Calculations on an O atom (bonded to 3 Ga; 3.10 Å from the defect) at an O vacancy holding one H (charge -1; as H on metal; the missing O was bonded to 3 Ga; nearest metals Ga at 1.4 Å, Ga at 1.6 Å, Ga at 2.2 Å, Ga at 3.4 Å and Zn at 3.4 Å) in amorphous gallium zinc oxide with an atomic Ga:Zn ratio of 2:1 with r2SCAN (remark: not checked against measurements; a learned potential made the glass; metals trap two of the electrons, and in HSE06 such forms are almost never as stable as charge +1; without the cell's charged background, about 0.2 eV higher per unit of positive charge; with the core hole its sign may differ) yield an initial-state O 1s binding-energy shift (relative to its element's mean in the defect-free film) of 0.18 eV and an initial-state O 1s binding-energy shift (relative to the same atom without the defect) of -0.39 eV.

With r2SCAN, we obtain for an O atom (bonded to 1 In and 2 Ga; 3.61 Å from the defect) at an O vacancy holding one H (charge -1; as H on metal; the missing O was bonded to 3 Ga; nearest metals Ga at 1.9 Å, Ga at 2.4 Å, Ga at 2.5 Å, Ga at 2.7 Å and Zn at 3.4 Å) in amorphous InGaZnO4 (cooled at 3 K/ps) (remark: not checked against measurements; a learned potential made the glass; it may ionize in a larger cell; metals trap two of the electrons, and in HSE06 such forms are almost never as stable as charge +1; without the cell's charged background, about 0.2 eV higher per unit of positive charge; with the core hole its sign may differ) an initial-state O 1s binding-energy shift (relative to its element's mean in the defect-free film) of 0.01 eV and an initial-state O 1s binding-energy shift (relative to the same atom without the defect) of 0.07 eV.

With r2SCAN, we obtain for an O atom (bonded to 1 In and 3 Zn; to 1 In and 2 Zn without the defect; 2.76 Å from the defect) at interstitial H (charge -1; as a hydroxyl; nearest metals Zn at 2.4 Å, Zn at 2.4 Å, Zn at 2.5 Å, Ga at 2.8 Å and In at 3.0 Å) in a-In–Ga–Zn–O with cation ratio In:Ga:Zn = 1:1:2 (remark: not checked against measurements; a learned potential made the glass; it may ionize in a larger cell; metals trap two of the electrons, and in HSE06 such forms are almost never as stable as charge +1; without the cell's charged background, about 0.2 eV higher per unit of positive charge; with the core hole its sign may differ) an initial-state O 1s binding-energy shift (relative to its element's mean in the defect-free film) of -0.65 eV and an initial-state O 1s binding-energy shift (relative to the same atom without the defect) of 0.02 eV.

Calculations on an O atom (bonded to 3 Ga and 1 Zn; 3.79 Å from the defect) at interstitial H (charge +1; as a hydroxyl; nearest metals Ga at 2.4 Å, Ga at 2.6 Å, Ga at 2.6 Å, Ga at 2.8 Å and Ga at 3.4 Å) in amorphous gallium zinc oxide with an atomic Ga:Zn ratio of 5:1 with r2SCAN (remark: not checked against measurements; a learned potential made the glass; includes a lasting rearrangement of the glass; without the cell's charged background, about 0.2 eV higher per unit of positive charge; with the core hole its sign may differ) yield an initial-state O 1s binding-energy shift (relative to its element's mean in the defect-free film) of 0.65 eV and an initial-state O 1s binding-energy shift (relative to the same atom without the defect) of 0.18 eV.

Calculations on an O atom (bonded to 1 In, 2 Ga and 1 Zn; 3.65 Å from the defect) at interstitial H (charge -1; as a hydroxyl; nearest metals Ga at 2.4 Å, Ga at 2.7 Å, In at 2.7 Å, Ga at 2.8 Å and Ga at 3.1 Å) in a-In–Ga–Zn–O with cation ratio In:Ga:Zn = 2:1:1 with r2SCAN (remark: not checked against measurements; a learned potential made the glass; the structure isn't a minimum in HSE06; it may ionize in a larger cell; metals trap two of the electrons, and in HSE06 such forms are almost never as stable as charge +1; without the cell's charged background, about 0.2 eV higher per unit of positive charge; with the core hole its sign may differ) yield an initial-state O 1s binding-energy shift (relative to its element's mean in the defect-free film) of 0.82 eV and an initial-state O 1s binding-energy shift (relative to the same atom without the defect) of 0.07 eV.

With r2SCAN, we obtain for an O atom (bonded to 2 In and 2 Zn; 3.64 Å from the defect) (the lower in shift of 2 such) at an O vacancy holding one H (charge -1; as H on metal; the missing O was bonded to 1 In, 1 Ga and 1 Zn; nearest metals In at 1.7 Å, In at 2.0 Å, In at 2.3 Å, Zn at 2.3 Å and Zn at 3.7 Å) in a-In–Ga–Zn–O with cation ratio In:Ga:Zn = 5:1:6 (remark: not checked against measurements; a learned potential made the glass; the structure isn't a minimum in HSE06; metals trap two of the electrons, and in HSE06 such forms are almost never as stable as charge +1; without the cell's charged background, about 0.2 eV higher per unit of positive charge; with the core hole its sign may differ) an initial-state O 1s binding-energy shift (relative to its element's mean in the defect-free film) of 0.17 eV and an initial-state O 1s binding-energy shift (relative to the same atom without the defect) of -0.01 eV.

Calculations on an O atom (bonded to 1 In and 2 Ga; 2.51 Å from the defect) at an O vacancy (charge +2; the missing O was bonded to 3 In; nearest metals In at 1.9 Å, In at 2.3 Å, In at 2.4 Å, In at 3.1 Å and Ga at 3.2 Å) in amorphous indium gallium oxide with an atomic In:Ga ratio of 1:1 with r2SCAN (remark: not checked against measurements; a learned potential made the glass; without the cell's charged background, about 0.2 eV higher per unit of positive charge; with the core hole its sign may differ) yield an initial-state O 1s binding-energy shift (relative to its element's mean in the defect-free film) of 0.61 eV and an initial-state O 1s binding-energy shift (relative to the same atom without the defect) of 0.44 eV.

With r2SCAN, we obtain for an O atom (bonded to 3 Ga; 3.32 Å from the defect) at an O vacancy holding two H (charge 0; as two H on metals; the missing O was bonded to 3 In; nearest metals In at 2.1 Å, In at 2.1 Å, In at 2.1 Å, Ga at 3.2 Å and Zn at 3.7 Å) in a-In–Ga–Zn–O with cation ratio In:Ga:Zn = 1:2:1 (remark: not checked against measurements; a learned potential made the glass; with the core hole its sign may differ) an initial-state O 1s binding-energy shift (relative to its element's mean in the defect-free film) of 0.73 eV and an initial-state O 1s binding-energy shift (relative to the same atom without the defect) of 0.06 eV.